{"formula": "V2CuAu3", "sg": "Pm", "xc": "r²SCAN", "remark": "doubtful: it includes the strain energy of another functional's geometry", "energy of mixing ΔE_mix (reference states: VAu₂ and VCu₂, both in space group Cmcm) [meV atom⁻¹]": 5.220}
{"formula": "VCuAu", "sg": "Ama2", "xc": "vdW-DF2", "remark": "doubtful: it includes the strain energy of another functional's geometry", "energy of mixing ΔE_mix (reference states: VAu₂ and VCu₂, both in space group Cmcm) [meV atom⁻¹]": 33.38}